First-principles data

Q: What does r2SCAN give for GeSb2Te [R3m]?
A: The calculated density is 5.79 g/cm^3 and the atomisation energy per atom is 2.82 eV atom⁻¹.

Q: What does r2SCAN+rVV10 give for Ta2W3Ge2Si8 [I4/mmm, tetragonal]?
A: The shear modulus μ is 182 GPa and the modulus of elasticity is 424 GPa.

Q: What does r2SCAN+U+rVV10, without spin-orbit coupling, over all directions give for Be2Ni3O8 [R-3m, rhombohedral]?
A: The average electron effective mass is 1.06 m_0.

Task: estimate the r2SCAN result for LiAg2SbSeS3 [Pmn21, orthorhombic].
Answer: calculated VBM–CBM gap 0.84 eV

Task: estimate the r2SCAN result for C10H2F3 [Amm2].
Answer: spectral width of the transparent region above the lowest plasmon frequency 1.12 eV, hyperbolic bandwidth 1.28 eV, chroma 42, CIELAB lightness 40, CIELAB red–green component 33 and CIE b* 26

Task: estimate the PBEsol result for BiSF [P4/nmm, tetragonal].
Answer: calculated density 8.18 g/cm^3 and energy above the convex hull of competing phases 9 meV atom⁻¹

Task: estimate the r2SCAN result for Mg2Hf(CN2)N2 [P-3m1, trigonal].
Answer: K_0 160 GPa

Task: estimate the r2SCAN result for calcium metatantalate [P-31m, trigonal].
Answer: ΔH_f -3.25 eV atom⁻¹